Crystal; Symmetry; Case; Theory; Result
orthorhombic InLaO3; -; r²SCAN-relaxed geometry; G0W0 from r2SCAN; computed direct band gap 4.70 eV
LiO8W2Yb; #13; -; PBE; "a-axis lattice constant 5.000 Å; unit cell dimension b 6.014 Å; unit cell dimension c 10.968 Å; unit cell parameter beta 114.80 deg"